DFT results

compound & symmetry & case & theory & remark & result \\
\hline
zb-ZnS(110) with one H2S per outermost Zn, 1/3 dissociated into SH + H & - & surface S atom (bonded to 3 Zn; accepting an H bond from N, accepting an H bond from S; 2.0 Å below the adsorbate-free surface's top heavy atom) beside reacted NH3 (turned into NH4 (with H from the slab, with no bond to the surface)), surface concentration Γ = 0.82 nm⁻² & r2SCAN on r2SCAN+rVV10 geometries & the surface is metastable, as it has a lower form; other products may be lower & Bader atomic charge q(S) in the electronic ground state -0.99 e; atoms-in-molecules (AIM) charge on S with the core vacancy present and its charge counted -0.62 e \\
zinc blende gallium(III) phosphide & F-43m & S-vacancy pair (SP–VGa), charge -2, atom: S with 3 Ga at 2.35 Å, part of the defect & DFT (r2SCAN) & - & ground-state q_Bader(S) -0.81 e \\